Simulation summary

DD-RSH-CAM run on GaInO4Zn (R3m, rhombohedral), Rh replacing Zn (RhZn) finished: emission linewidth at room temperature for electron capture by the +2 charge state = 0.78 eV